First-principles data

| crystal | space group | method | bulk modulus [GPa] |
|---|---|---|---|
| CsHf10CoZn3Bi4 | P4mm, #99 | r2SCAN | 58 |
| Fe8VO3(PO4)(P2O7)3 | P1, #1 | r2SCAN+U | 105 |
| Ca3Pb3Bi6Te16 | C2/m, #12 | r2SCAN+rVV10 | 34 |
| Ni4Zn3Sn | Pmmn, #59 | r2SCAN | 159 |